Calculated properties

[a collision-limit estimate on ωB97M(2)//PBE0-D3(BJ)] the gas-phase reaction SeClBr → SeCl + Br (remark: not checked against measurements): log10 of an upper bound on the high-pressure rate constant in s⁻¹ (200 °C) = -6.5, log10 of an upper bound on the high-pressure rate constant in s⁻¹ (300 °C) = -2.7, log10 of an upper bound on the high-pressure rate constant in s⁻¹ (400 °C) = 0.0
[r2SCAN + defect scattering theory] Al4Ca (I4/mmm), off-center Cl on Al's site, 4d Wyckoff site of Al (remark: not checked against measurements): residual resistivity in the dilute limit (averaged over directions) = 43.5 μΩ cm per at.%, residual resistivity in the dilute limit (along a) = 26.7 μΩ cm per at.%, residual resistivity in the dilute limit (along c) = 77.2 μΩ cm per at.%
[DFT-r2SCAN] amorphous NbN with one Nb atom replaced by Ag, unweighted average over sites (remark: not checked against measurements; a learned potential made the glass): substitution energy (against bulk Ag and bulk Nb) = 3.38 eV
[ωB97X-D3(BJ)] gaseous RuEt(CO), name: carbonyl(ethyl)ruthenium: zero-point energy = 1.978 eV
[PBE0-D3(BJ)//ωB97X-D3(BJ)] splitting of a free ReS2 molecule into neutral ReS and S fragments (remark: not checked against measurements; a ground state's spin is unsure): bond dissociation energy at 0 K = 5.03 eV
[DD-PBE0] interstitial H in amorphous In-Ga-Zn oxide (In:Ga:Zn = 2:2:1), 168-atom sample no. 5, Fermi level at the conduction band minimum, against ½H2 (remark: a learned potential made the glass; the activation energy is too high, to judge by measurements): lowest formation energy plus long-range migration barrier (charge +1) = 0.54 eV
[rev-vdW-DF2] the reaction Ta(NH3)Cl3* → Ta(NH2)Cl3* + H* on N-terminated ε-TaN(10-11) (remark: further bonds break past the saddle): N-H distance in the transition state (breaking bond) = 1.26 Å, magnitude of the transition state's imaginary frequency (rigid slab) = 1004 cm-1, net Bader charge on the adsorbate in the transition state = -0.36 e, zero-point correction to the forward barrier = -0.14 eV
[CCSD(T)//ωB97X-D3(BJ)] gaseous GaH(OH)2, name: hydridodihydroxogallium (remark: not checked against measurements): vertical ionization energy = 11.58 eV, adiabatic ionization energy = 10.77 eV, adiabatic electron affinity = 0.21 eV, anion vertical detachment energy = 1.29 eV
[DFT-HSE06] substitutional H_O in the a-HfO2-based stack between TiN(001) electrodes, O excess 5.2 nm⁻², d = 2.6 Å from the electrode's outermost plane, interface 1, 1 Hf + 1 Ti coordination, 8.6×10¹³ cm^-2 (remark: one site in one model; the defect moves or rebonds away from this site; not checked against measurements): formation energy at the electrode's Fermi level (against H2 molecules and O2 molecules) = 3.07 eV
[ωB97M-V//ωB97X-D3(BJ)] the gas-phase dissociation Si(NMe2)3(OMe)⁺ → Si(NMe2)2(OMe)⁺ + NMe2 (remark: not checked against measurements): dissociation energy at 0 K = 2.25 eV
[DFT-r2SCAN] amorphous-phase InGaZnO4, Ga atom (bonded to 5 O; 3.99 Å from the defect) at an O vacancy holding one H (charge -1; as H on metal; the missing O was bonded to 1 In, 1 Ga and 1 Zn; nearest metals In at 1.8 Å, Zn at 1.9 Å, Ga at 2.1 Å, In at 2.7 Å and In at 3.5 Å) (remark: such values missed their lab check; a learned potential made the glass; it may ionize in a larger cell; metals trap two of the electrons, and in HSE06 such forms are almost never as stable as charge +1): quadrupole coupling C_Q of ⁷¹Ga = -25.7 MHz, field-gradient asymmetry η = 0.63
[r2SCAN+rVV10] Si(OEt)4 adsorbed on bare bixbyite In2O3(111), non-dissociative adsorption, θ = 0.56 nm⁻²: net Bader charge on the adsorbate = 0.13 e, vacuum level shift on adsorption = -0.66 eV
[r2SCAN+rVV10] Si0.5Ge0.5(100)-(2×1), with one H on each dimer atom, after adsorbing 4.9 HF per nm², 1.23 nm² cell (remark: a rebuilt layer, which a real surface needn't reach; one random arrangement of the alloy): mean Bader charge before the modification (lifted surface Si bonded to 3 F of the added atoms) = 0.52 e, mean Bader charge after the modification (lifted surface Si bonded to 3 F of the added atoms) = 2.54 e, mean length of the intact back bonds to Ge before the modification (lifted surface Si bonded to 3 F of the added atoms) = 2.424 Å, mean length of the intact back bonds to Ge after the modification (lifted surface Si bonded to 3 F of the added atoms) = 2.347 Å
[CCSD(T)//PBE0-D3(BJ)] the gas-phase reaction SiF3(OiPr) → SiF2(OiPr) + F: bond dissociation enthalpy at 298 K = 688.3 kJ/mol
[r2SCAN ΔSCF on HSE06 geometries] overlayer of Al2O3 on (001)-oriented InAs terminated by indium atoms, mean line of the regular As atoms inside the InAs in a stack (remark: one small model of the interface): difference of the As 3d binding energy from that of gaseous AsH3 (the solid's counted from the valence band maximum of InAs, and the gas's from the vacuum level) = -8.54 eV
[r2SCAN+rVV10] polar orthorhombic (Pca21) Hf0.5Zr0.5O2 with Gd on 6.25% of the cation sites and compensating vacancies on 1.56% of the O sites, (111) film at -1% biaxial strain, one quasi-random Hf15Zr15Gd2O63 cell, single domain, axis 1 the long one and 3 along the polarization as counted from fluorite (remark: not checked against measurements): elastic constant C11 = 394 GPa, elastic constant C22 = 388 GPa, elastic constant C33 = 379 GPa, elastic constant C23 = 130 GPa, elastic constant C13 = 127 GPa, elastic constant C12 = 162 GPa
[transition-state theory on optB88-vdW//r2SCAN+rVV10] amorphous TiO2 film surface with an areal OH density of 4.1/nm², reaction OH* + EtOH → OEt* + H2O (EtOH = ethanol), 1.46 nm² periodic slab, gas held at 10 Pa (remark: r2SCAN+rVV10 missed its lab check on sticking probabilities; a lower path may exist; one patch of a glass that a learned potential made; the saddle may be that of another motion): log10 of the net rate per site in s⁻¹, ignoring competing reactions (150 °C) = 3.8, log10 of the net rate per site in s⁻¹, ignoring competing reactions (250 °C) = 3.9, log10 of the net rate per site in s⁻¹, ignoring competing reactions (350 °C) = 3.8, log10 of the net rate per site in s⁻¹, ignoring competing reactions (450 °C) = 3.7
[DD-RSH-CAM] zinc-blende GaP (F-43m), W_Ga: highest stable charge = 1 e, lowest stable charge = -1 e
[r2SCAN+rVV10] one Ca atom on defect-free freestanding single-layer 1T-HfS2 (remark: this method missed its lab check; may not be converged): energy relative to the free atom (at the transition state for passing through) = 1.69 eV, energy relative to bulk Ca (at the transition state for passing through) = 3.93 eV
[r2SCAN+rVV10] surface product of Mo(NMe2)4 + O-H* → O-Mo(NMe2)3* + NHMe2 on a-SiO2 with 4.1 OH sites per square nanometer, reaction Mo(NMe2)3* + H2 → MoH(NMe2)2* + HNMe2, lateral cell area: 1.45 nm² (remark: not checked against measurements; one patch of a glass that a learned potential made; the slab has a lower form): reaction energy (from the separated reactants to the adsorbed products) = 0.08 eV
[DFT-r2SCAN] N dangling bond (backed by three Ga) with added H near the interface of Al2O3 on GaN(0001), 1.2 Å deep in GaN, interface 2, N-face (000-1) GaN/Al2O3 (remark: one site in one model; a lower structure may be missing; not checked against measurements): passivation reaction energy (negative if exothermic) exchanging atoms with H2 molecules (Fermi level at mid-gap of GaN) = -1.99 eV
[r2SCAN + transition-state theory with a kT/h prefactor] dangling bond on an N atom bonded to three Ga, near Si3N4/polar-Al0.25Ga0.75N interfaces, 0.9 Å into the Al0.25Ga0.75N from interface 2, the N face, (000-1), of Al0.25Ga0.75N against Si3N4, total charge 0, reaction: N• + H2 → N-H + H (remark: one path at one site in one model; the released atom ends up bonded, not free; not checked against measurements): log10 of the zero-point-corrected reverse rate per second (at 125 °C) = 1.2, log10 of the zero-point-corrected reverse rate per second (at 400 °C) = 6.2
[r2SCAN+rVV10//rev-vdW-DF2] the reaction Al(CH3)3Cl* + Ti(CH3)Cl2* → Ti(CH3)2Cl2* + Al(CH3)2Cl* on Al-terminated Al3Ti(110) (remark: the same calculation in rev-vdW-DF2 missed its lab check; may include the slab's own magnetism; the saddle is only one stage's, and another may be higher; DFT didn't follow the whole path): activation barrier from the separately adsorbed reactants = 0.30 eV
[RPBE ΔSCF on r2SCAN+rVV10 geometries] clean Rh(111) surface, C atom (bonded to 3 H and Al, and to Rh of the surface; one of 2 alike) of intact adsorbed AlHMe2, adsorption density 1.01 nm⁻² (remark: not checked against measurements; at best metastable, as a reacted form is lower): core-level C 1s binding-energy shift (relative to C bonded to 3 H and Al in gaseous AlHMe2, after adding the adsorbate-free surface's work function) = -1.00 eV
[DFT-HSE06] β-Ga2O3 (C2/m), (Ge_Ga–Va_Ga) defect complex, charge -1, spin 1/2, on the Ga site with 4 O at a mean 1.84 Å and the Ga site with 4 O at a mean 1.84 Å, about Cs symmetry, nucleus: Ge with 6 O at 1.84 to 1.95 Å, part of the defect, 3.82 Å from the atom with the most spin (remark: this charge is never the stable one; the isotropic part lacks core polarization): principal ⁷³Ge hyperfine value (smallest in size) = 0.14 MHz, principal ⁷³Ge hyperfine value (middle in size) = 0.29 MHz, principal ⁷³Ge hyperfine value (largest in size) = 0.31 MHz
[rev-vdW-DF2] 4-layer MoS2 slab with the stacking sequence AbA BcB CbC BcB, anion positions in capital letters, lowest atomic plane first (remark: not checked against measurements): lattice constant (fixed at the lone layer's) = 3.163 Å, interlayer binding energy (per interface) = 22.73 meV/Å², electrostatic potential step (vacuum above minus below) = -63.1 mV, out-of-plane 2D polarization (positive upward) = -0.559 pC/m
[r2SCAN-D4//PBE0-D3(BJ)] gas-phase reaction ScCl3(C2H4) → ScCl3 + C2H4 (remark: not checked against measurements): bond dissociation enthalpy at 298 K = 79.1 kJ/mol
[harmonic transition-state theory on RPBE//rev-vdW-DF2] the reaction NH* + O* → OH* + N* on Si-terminated C49-TiSi2(021) (axes a < c < b) (remark: the barrier may be too low, as DFT didn't follow the whole path): log10 of the forward rate constant in s⁻¹ (200 °C, per site at unit coverages) = 2.6, log10 of the forward rate constant in s⁻¹ (300 °C, per site at unit coverages) = 4.4, log10 of the forward rate constant in s⁻¹ (400 °C, per site at unit coverages) = 5.7, log10 of the backward rate constant in s⁻¹ (300 °C, per site at unit coverages) = 6.5
[HISS] vacant O site near the boundary between non-crystalline SiO2 and non-crystalline InGaZnO4 (model 2), 5.4 Å into the amorphous SiO2 from interface 1, total charge 0, reaction: Si-Si + HCl → Si-Cl + H-Si (remark: one path at one site in one model; may include a change elsewhere in the stack; not checked against measurements): energy of the initial state relative to the neutral site alone and HCl in the gas = 0.05 eV, energy of the transition state relative to the neutral site alone and HCl in the gas = 1.92 eV, energy of the final state relative to the neutral site alone and HCl in the gas = 0.33 eV
[DFT-r2SCAN] non-polar orthorhombic (Pbcn) Hf0.5Zr0.5O2 with Lu on 12.5% of the cation sites and Nb on 12.5% of the cation sites, stress-free, one quasi-random Hf12Zr12Lu4Nb4O64 cell (remark: not checked against measurements): energy relative to the polar Pca21 phase = 26.4 meV per formula unit
[DD-PBE0] amorphous In-Ga-Zn oxide (In:Ga:Zn = 3:1:1) (remark: a learned potential made the glass; larger cells give narrower gaps): theoretical gap with tail states = 3.00 eV
[transition-state theory on RPBE with r2SCAN+rVV10's prefactor] a single Cu adatom on Al(110) (remark: the same calculation in r2SCAN+rVV10 missed its lab check on barriers; the adatom is metastable, as it's lower once it enters or rearranges the surface): rate per path of hopping in the easiest direction (25 °C) = 25000 s⁻¹, rate per path of hopping in the easiest direction (100 °C) = 1.1e+06 s⁻¹, rate per path of hopping in the easiest direction (250 °C) = 8.2e+07 s⁻¹, rate per path of hopping in the easiest direction (400 °C) = 8.9e+08 s⁻¹